DFT results

## cubic Li₂IrGa in F-43m, Hg_Ga, 1 out of 8
DFT-r2SCAN results
substitution energy: 1.60 eV

## tetragonal Ba₂Zr₆BCl₁₇ in I4/m, S_Cl (site 4 of 4), 1 out of 17
PET-OMat-S+D3(BJ) (machine-learned potential) results
substitution energy: 1.76 eV